| Crystal | Symmetry | Case | Functional | Result |
|---|---|---|---|---|
| Cu4Te3Se | Pmm2 | - | r²SCAN | shear modulus of elasticity 11 GPa; Young's modulus E 27 GPa |
| Sc2Te | No. 62 | (100) face | r²SCAN | surface formation energy 0.8 J/m^2 |